Simulation summary

Crystal  Case  Method  Highest occupied level of the slab relative to the vacuum level before the reaction [eV]  Vacuum-aligned lowest empty level of the slab before the surface reaction [eV]  Transition-state shift in the cell's outward dipole with respect to the surface before the reaction step [e Å]  Hirshfeld partial charge of the reacting Zr at the TS [e]
α-cristobalite SiO₂(101) slab with 4.9 single Si–OH groups per square nanometer of surface  reaction O-Zr(C5H5)(NMe2)2* + H2O2 → O-Zr(C5H5)(NMe2)(OOH)* + HNMe2 (co-reactant's ligand exchange; following O-H* + ZrCp(NMe2)3 → O-Zr(C5H5)(NMe2)2* + HNMe2; the grafted Zr is bonded to one O of the surface), calculated in a cell of 1.63 square nanometers  r2SCAN+rVV10  -5.35  -1.30  0.01  0.99